Computed values

1. Pb₃Se₃SnTe [Amm2, orthorhombic], -3% biaxial strain in the (001) plane: LDA strain energy per atom 18.46 meV per atom, half-trace of the in-plane stress tensor (compression negative) -3.565 GPa
2. HfNb2Pd15Si3 [Cmmm], -0.8% uniaxial strain along [010]: PET-OMAD-S (machine-learned potential) strain energy per atom 0.738 meV per atom, axial stress under uniaxial loading (tensile positive) -1.957 GPa
3. Ge2N2O [Cmc21], -1.5% uniaxial strain along [100]: r2SCAN strain energy per atom 1.771 meV per atom, axial stress under uniaxial loading (tensile positive) -2.496 GPa
4. cobalt nickel selenide CoNi₂Se₄ [C2/m, monoclinic], +0.5% biaxial strain in the (010) plane: MACE-MPA-0 (machine-learned potential) strain energy per atom 0.328 meV per atom, half-trace of the in-plane stress tensor (compression negative) 0.627 GPa